Q: What does RPBE//rev-vdW-DF2 give for SiH2Br2(ads) → SiHBr2(ads) + H(ads) on the Mo(110) surface (remark: not checked against measurements)?
A: The reaction energy E_rxn, non-interacting separate adsorbates is 0.00 eV.

Q: What does rev-vdW-DF2 give for the reaction Hacac* → acac* + H* on Ru(0001) (Hacac: acetylacetone (enol), acac: acetylacetonate) (remark: not checked against measurements)?
A: The reaction energy E_rxn, non-interacting separate adsorbates is -0.59 eV.

Q: What does optB88-vdW//rev-vdW-DF2 give for scission of surface-bound CCHCHCC(C)O into surface-bound CHCHCC(C)O and a carbon adatom on Ir(211) (remark: not checked against measurements)?
A: The reaction energy E_rxn, non-interacting separate adsorbates is 0.09 eV.

Task: estimate the ωB97M-V//r²SCAN+rVV10 result for the reaction [C4H10O3P]* + Mo(cht)(CO)3 → [C4H10O3P]Mo(cht)(CO)2* + CO (Mo(cht)(CO)3 = tricarbonyl(cycloheptatriene)molybdenum) at a full inhibitor layer of butylphosphonic acid (bound by BuPO3H2 + OH* → PC4H10O3* + H2O; 3.4 per nm²) on amorphous SiO2 with 4.1 OH per nm² (1.45 nm² cell) (remark: not checked against measurements; one patch of a glass that a learned potential made; the slab has a lower form).
Answer: reaction energy to the adsorbed products, relative to the separated reactants 0.12 eV

Task: estimate the r²SCAN+rVV10//rev-vdW-DF2 result for the reaction Rh(Cp)* + H* → Rh* + CpH* on Rh(211) (remark: this method puts whole depositions too far uphill; the slab's lower magnetic state isn't used).
Answer: reaction energy E_rxn, non-interacting separate adsorbates 0.52 eV